DFT results

We ran MACE-MPA-0 (machine-learned potential) on RuCoNiSi6 (P3m1, No. 156) (+6.75% shear strain between [0001] and [1-100]) and found that its energy relative to the unstrained cell is 8.646 meV/atom and its shear stress is 3.087 GPa.
We ran DFT-LDA on PbSiGe2 (P3m1, No. 156) (-1.5% biaxial strain in the (0001) plane) (remark: doubtful: it includes the strain energy of another functional's geometry) and found that its energy relative to the unstrained cell is -7.370 meV/atom.
When PbZrO3 (P4mm) (-0.75% biaxial strain in the (001) plane) is calculated with DFT-LDA, the energy relative to the unstrained cell is 1.119 meV/atom and the mean in-plane stress, positive in tension is -1.671 GPa.
We ran Tersoff (force field) on bromellite (BeO) (-0.5% biaxial strain in the (0001) plane) and found that its energy relative to the unstrained cell is 0.640 meV/atom and its mean in-plane stress, positive in tension is -2.786 GPa.
When FePtNi6 (P4/mmm) (+2% uniaxial strain along [100]) is calculated with MACE-MPA-0 (machine-learned potential), the energy relative to the unstrained cell is 2.345 meV/atom and the uniaxial stress, positive in tension is 3.308 GPa.
We ran DFT (PBEsol) on ScInO3 (R3c) (-2% biaxial strain in the (0001) plane) and found that its energy relative to the unstrained cell is 10.30 meV/atom and its mean in-plane stress, positive in tension is -6.724 GPa.
When CuHFCl (R3m, No. 160) (+2% biaxial strain in the (0001) plane) is calculated with DFT-LDA, the energy relative to the unstrained cell is 3.858 meV/atom and the mean in-plane stress, positive in tension is 1.974 GPa.
When GeHf2O6 (C222) (-2% biaxial strain in the (100) plane) is calculated with DFT (PBE), the energy relative to the unstrained cell is 4.402 meV/atom and the mean in-plane stress, positive in tension is -1.482 GPa.
We ran PET-OMAD-S (machine-learned potential) on Ge2SiN4 (Cc, No. 9) (+1.2% shear strain between [100] and [010]) and found that its energy relative to the unstrained cell is 0.813 meV/atom and its shear stress is 1.988 GPa.
We ran SevenNet-0 (machine-learned potential) on PdAuAg6 (P4/mmm, No. 123) (-1% uniaxial strain along [001]) and found that its energy relative to the unstrained cell is 0.170 meV/atom and its uniaxial stress, positive in tension is -0.307 GPa.
When C40 HfSn2 (+2.4% biaxial strain in the (0001) plane, other dimensions held) is calculated with DFT (PBE) (remark: doubtful), the energy relative to the unstrained cell is 16.56 meV/atom.
We ran PET-OMat-S+D3(BJ) (machine-learned potential) on Li4TiO4 (Cmcm, No. 63) (-0.5% uniaxial strain along [001]) and found that its energy relative to the unstrained cell is 0.086 meV/atom and its uniaxial stress, positive in tension is -0.593 GPa.